DFT results

We ran HSE06 on Ba$_{3}$O$_{6}$RuSc [R$\bar{3}$c] and found that its maximum phonon frequency ω$_{max}$ at Γ (HSE06, no NAC) is 599 1/cm, its IR intensity of the strongest mode (HSE06) is 2043 km/mol per formula unit, its summed intensity of all IR-active modes per unit volume with the HSE06 hybrid functional is 47.90 km/mol per Å³ and its fraction of the total IR intensity in the strongest line (HSE06) is 25 %.

When Ba$_{3}$Li$_{2}$O$_{16}$P$_{4}$Zr [P$\bar{1}$] is calculated with HSE06, the maximum phonon frequency ω$_{max}$ at Γ (HSE06, no NAC) is 1207 1/cm, the IR intensity of the strongest mode (HSE06) is 3026 km/mol per formula unit, the summed intensity of all IR-active modes per unit volume with the HSE06 hybrid functional is 52.38 km/mol per Å³ and the fraction of the total IR intensity in the strongest line (HSE06) is 15 %.

We ran HSE06 on F$_{4}$Na$_{2}$Zn [Pbam] and found that its maximum phonon frequency ω$_{max}$ at Γ (HSE06, no NAC) is 439 1/cm, its IR intensity of the strongest mode (HSE06) is 427 km/mol per formula unit, its summed intensity of all IR-active modes per unit volume with the HSE06 hybrid functional is 13.95 km/mol per Å³, its fraction of the total IR intensity in the strongest line (HSE06) is 36 % and its position of the strongest IR peak (HSE06) is 234 1/cm.

We ran HSE06 on Ag$_{2}$CdGeS$_{4}$ [I$\bar{4}$2m] and found that its maximum phonon frequency ω$_{max}$ at Γ (HSE06, no NAC) is 382 1/cm, its IR intensity of the strongest mode (HSE06) is 766 km/mol per formula unit, its summed intensity of all IR-active modes per unit volume with the HSE06 hybrid functional is 10.69 km/mol per Å³, its fraction of the total IR intensity in the strongest line (HSE06) is 39 % and its position of the strongest IR peak (HSE06) is 365 1/cm.

When Al$_{2}$CaS$_{6}$Si [Cccm] is calculated with HSE06, the maximum phonon frequency ω$_{max}$ at Γ (HSE06, no NAC) is 594 1/cm, the dS/dΩ of the strongest Raman line with ω > 50 cm⁻¹ (HSE06) is 455.8 10⁻⁹ per cm and steradian, the HSE06-calculated total Raman efficiency S$_{tot}$ for shifts above 50 cm⁻¹ without LO lines is 1208.4 10⁻⁹ per cm and steradian, the strongest-peak-to-total Raman area ratio A$_{peak}$/A$_{total}$ (HSE06) is 38 % and the position of the strongest Raman peak (HSE06) is 405 1/cm.

When delafossite silver chromium dioxide is calculated with HSE06, the maximum phonon frequency ω$_{max}$ at Γ (HSE06, no NAC) is 655 1/cm, the IR intensity of the strongest mode (HSE06) is 1678 km/mol per formula unit, the summed intensity of all IR-active modes per unit volume with the HSE06 hybrid functional is 47.71 km/mol per Å³, the fraction of the total IR intensity in the strongest line (HSE06) is 74 % and the position of the strongest IR peak (HSE06) is 484 1/cm.

We ran HSE06 on MgN$_{2}$Ti [Fd$\bar{3}$m] and found that its maximum phonon frequency ω$_{max}$ at Γ (HSE06, no NAC) is 715 1/cm.

We ran HSE06+D3 on magnesium thioaluminate (MgAl$_{2}$S$_{4}$) [R$\bar{3}$m] and found that its maximum phonon frequency ω$_{max}$ at Γ (HSE06, no NAC) is 614 1/cm, its fraction of the total IR intensity in the strongest line (HSE06) is 50 %, its IR intensity of the strongest mode (HSE06) is 1581 km/mol per formula unit, its summed intensity of all IR-active modes per unit volume with the HSE06 hybrid functional is 22.93 km/mol per Å³ and its position of the strongest IR peak (HSE06) is 379 1/cm.

When GaLaLi$_{2}$S$_{4}$ [I$\bar{4}$2m] is calculated with HSE06, the maximum phonon frequency ω$_{max}$ at Γ (HSE06, no NAC) is 398 1/cm, the IR intensity of the strongest mode (HSE06) is 982 km/mol per formula unit, the summed intensity of all IR-active modes per unit volume with the HSE06 hybrid functional is 22.83 km/mol per Å³ and the fraction of the total IR intensity in the strongest line (HSE06) is 27 %.

We ran HSE06 on As$_{2}$Ba$_{2}$ClLa [Pmmn] and found that its maximum phonon frequency ω$_{max}$ at Γ (HSE06, no NAC) is 185 1/cm, its IR intensity of the strongest mode (HSE06) is 491 km/mol per formula unit, its summed intensity of all IR-active modes per unit volume with the HSE06 hybrid functional is 9.17 km/mol per Å³, its fraction of the total IR intensity in the strongest line (HSE06) is 26 % and its position of the strongest IR peak (HSE06) is 122 1/cm.

When Ni$_{2}$O$_{5}$Sr$_{3}$ [Immm] is calculated with HSE06, the maximum phonon frequency ω$_{max}$ at Γ (HSE06, no NAC) is 634 1/cm, the IR intensity of the strongest mode (HSE06) is 1658 km/mol per formula unit, the summed intensity of all IR-active modes per unit volume with the HSE06 hybrid functional is 47.42 km/mol per Å³ and the fraction of the total IR intensity in the strongest line (HSE06) is 26 %.

We ran HSE06 on BaMg$_{2}$P$_{4}$SrZn$_{2}$ [P2$_{1}$/m] and found that its maximum phonon frequency ω$_{max}$ at Γ (HSE06, no NAC) is 383 1/cm, its IR intensity of the strongest mode (HSE06) is 883 km/mol per formula unit, its summed intensity of all IR-active modes per unit volume with the HSE06 hybrid functional is 23.87 km/mol per Å³ and its fraction of the total IR intensity in the strongest line (HSE06) is 17 %.